DFT results

compound  system  method  remark  result
amorphous oxide of In and Zn in the atomic ratio 5:1  O atom (bonded to 2 In and 1 Zn; to 3 In and 1 Zn without the defect; 2.45 Å from the defect) at interstitial H (charge +1; as a hydroxyl; nearest metals In at 2.7 Å, Zn at 2.7 Å, In at 2.8 Å, In at 2.9 Å and In at 3.2 Å)  HSE06 on r²SCAN geometries  such values missed their lab check; a learned potential made the glass; includes a lasting rearrangement of the glass  quadrupole coupling C_Q of ¹⁷O 4.68 MHz
single Sc-for-Ni substitution 3.3 Å under the mixed Ni–Si termination of NiSi(010)  axes chosen so that b < a < c  r²SCAN+rVV10 on rescaled rev-vdW-DF2 geometries  the same calculation in rev-vdW-DF2 missed its lab check on pure metals; metastable, as a structure with a displaced host atom lies over 1 eV lower  substitution energy (Sc taken from solid Sc, Ni returned to ferromagnetic solid Ni) 1.98 eV; segregation energy (from the like site 5.0 Å deep, negative if this site is favored) -0.23 eV
oxidative addition RhH(PF3)3(g) + SiH2Cl2(g) → RhH2(SiHCl2)(PF3)3(g)  -  ωB97X-D3(BJ)  -  Si-H distance (broken bond, in the product) 2.41 Å; Si-H Mayer bond order (broken bond, in the product) 0.10; Rh-Si distance (new bond in the product) 2.33 Å; Rh-Si Mayer bond order (new bond in the product) 0.90; Rh-H distance (new bond in the product) 1.59 Å; Rh-H Mayer bond order (new bond in the product) 0.79
amorphous In-Ga-Zn oxide (In:Ga:Zn = 3:2:1)  O atom (bonded to 2 In and 1 Ga; to 2 In and 2 Ga without the defect; 1.74 Å from the defect) at an O vacancy (charge +2; the missing O was bonded to 2 In, 1 Ga and 1 Zn; nearest metals In at 2.3 Å, In at 2.3 Å, Ga at 2.3 Å, Zn at 2.4 Å and Ga at 3.6 Å)  r²SCAN  not checked against measurements; a learned potential made the glass; includes a lasting rearrangement of the glass; without the cell's charged background, about 0.2 eV higher per unit of positive charge; with the core hole its sign may differ  initial-state O 1s binding-energy shift (relative to its element's mean in the defect-free film) 0.56 eV; initial-state O 1s binding-energy shift (relative to the same atom without the defect) 0.64 eV